DFT results

## Au10ZnAg [No. 12]
r2SCAN+D3(BJ) results
formation energy per atom: -0.07 eV/atom